## sinoite (disilicon dinitride oxide), (010) surface, 11.1 Å film
MS2 results
electron affinity (EA): 3.28 eV

## (112̄0) GaO₃Sc surface [R3̄], 7.8 Å film
LDA results
electron affinity (EA): 4.03 eV

## HfTiS4 [P2/m], sheet, 2 layers
SCAN results
electron affinity (EA): 5.76 eV

## B₆C₃S₂Se, ultrathin sheet
HSE06 results
remark: doubtful
electron affinity (EA): 3.13 eV

## PdF4 [I41md], (100) surface, 13.2 Å film
PBE results
electron affinity (EA): 8.57 eV

## (100) NbO₄Ti surface [P4̄2₁m], 9.5 Å film
r2SCAN results
electron affinity (EA): 4.61 eV

## (112̄0) Co₂NbSb₂Sc surface [R3m], 4.2 Å film
PBE results
electron affinity (EA): 3.76 eV

## Li2CaSiO4 [I-42m], (100) surface, 12.6 Å film
BLYP+D3(BJ) results
electron affinity (EA): 2.65 eV

## antimony(III) sulfide (Sb₂S₃) [Pnma], ultrathin sheet, 1 layer
HSE06@PBE results
electron affinity (EA): 3.95 eV

## (110) zinc blende gallium(III) phosphide surface [F4̄3m], 5.8 Å film
PBE results
electron affinity (EA): 4.90 eV
experiment: electron affinity = 3.45 eV (single crystal, (110) face, cleaved surface, approximate preliminary value, photoemission)

## wurtzite AlAs [P63mc], (10-10) surface, 13.9 Å film
PBEsol results
electron affinity (EA): 3.96 eV
experiment: AlAs (zincblende, F-43m): electron affinity = 3.5 eV (298 K)

## (112̄0) ordered In₀.₅Ga₀.₅As surface [P3m1], 4.2 Å film
r2SCAN+D3(BJ) results
electron affinity (EA): 3.64 eV